Computed values

[rev-vdW-DF2] α-cristobalite SiO2(101) with a single-silanol density of 4.9 nm⁻², band of the bend of OH bonded to Si (the lower in wavenumber of 2 such; one mode per cell) at the reacting site after the step O-H* + SiMe3(NC4H8) → O-SiMe2(NC4H8)* + CH4, 1.6 nm² per periodic cell (remark: not checked against measurements; the product may have lower forms): infrared band strength per cell for out-of-plane polarisation = 0.5 km/mol